Calculated properties

r²SCAN run on GaZr3N5 (Cmcm) finished: density = 6.55 g cm⁻³, energy relative to competing phases = 153 meV per atom, cohesive energy (E_coh) = 6.27 eV/atom
r2SCAN+U+rVV10 run on ZnMn2MoO6 (R3) finished: density = 5.50 g cm⁻³, energy relative to competing phases = 77 meV per atom
r²SCAN run on half-Heusler NbRuSb finished: density = 8.96 g cm⁻³, cohesive energy (E_coh) = 5.62 eV/atom
r²SCAN run on ZnWSiN4 (I212121) finished: density = 6.72 g cm⁻³, energy relative to competing phases = 162 meV per atom, cohesive energy (E_coh) = 5.34 eV/atom
r2SCAN+rVV10 run on NbAl2C3 (R-3m) finished: density = 4.50 g cm⁻³, energy relative to competing phases = 79 meV per atom, cohesive energy (E_coh) = 6.51 eV/atom, DOS(EF) = 0.13 per eV per atom
r2SCAN+U run on Tl2NiGeO5 (P21/m) finished: density = 8.07 g cm⁻³
r2SCAN+rVV10 run on GaSnNO4 (Pmn21) finished: density = 5.13 g cm⁻³, energy relative to competing phases = 33 meV per atom, cohesive energy (E_coh) = 4.84 eV/atom
r2SCAN+U run on CaCrO3 (Pnma) finished: density = 4.44 g cm⁻³, energy relative to competing phases = 47 meV per atom
r²SCAN run on ZnSiN2 (I-42d) finished: density = 4.93 g cm⁻³, energy relative to competing phases = 7 meV per atom, cohesive energy (E_coh) = 4.88 eV/atom
r²SCAN run on Ca3RuInP4 (Cm) finished: density = 3.90 g cm⁻³, energy relative to competing phases = 31 meV per atom, cohesive energy (E_coh) = 4.21 eV/atom, DOS(EF) = 0.16 per eV per atom
r²SCAN run on Cu2GeO5 (C2/c) finished: density = 6.02 g cm⁻³, energy relative to competing phases = 110 meV per atom, cohesive energy (E_coh) = 4.20 eV/atom
r2SCAN+U run on BiFeO3 (P213) finished: density = 7.83 g cm⁻³, energy relative to competing phases = 132 meV per atom; vs experimental value: BiFeO3 (R3c): density 8.37 g/cm³
r²SCAN run on Ba2Ru2ZnSb4 (P-4m2) finished: density = 7.09 g cm⁻³, cohesive energy (E_coh) = 3.72 eV/atom, DOS(EF) = 0.387 per eV per atom
r2SCAN+rVV10 run on Zn3InBi3 (P3m1) finished: density = 7.45 g cm⁻³, energy relative to competing phases = 165 meV per atom, cohesive energy (E_coh) = 2.04 eV/atom, DOS(EF) = 0.22 per eV per atom
r²SCAN run on Nowotny–Juza LiZnP finished: density = 3.69 g cm⁻³, energy relative to competing phases = -132 meV per atom, cohesive energy (E_coh) = 2.80 eV/atom
r²SCAN run on LaYCrO6 (P-1) finished: density = 5.21 g cm⁻³, energy relative to competing phases = 5 meV per atom, cohesive energy (E_coh) = 6.19 eV/atom